DFT results

According to HSE06, a Na substitutional on In in ZnInGaO4 (indium gallium zinc oxide) (R3m) (modeled as ordered, uncharged defect) has a d(Na–O) for the 6th nearest O atom of 2.43 Å and a k_stretch(Na–O) for the 6th nearest O of 0.3 eV/Å².